With PET-OMAD-S (machine-learned potential), we obtain for tetragonal PdIn₂Sn₂ (I4mm) (remark: without LO-TO splitting) a highest-frequency Γ mode without LO–TO splitting of 127 1/cm. With r²SCAN, we obtain for monoclinic Cs₂MnP₂O₇ (Cc) a net magnetization of 0.0 μ_B/atom.